Calculated properties

VSbO₅ [P2₁2₁2₁]; r²SCAN+U; shear modulus 47 GPa; Young's modulus 115 GPa
GdIn10GaGe6Te36 [P1]; r²SCAN+rVV10; shear modulus 7 GPa; Young's modulus 19 GPa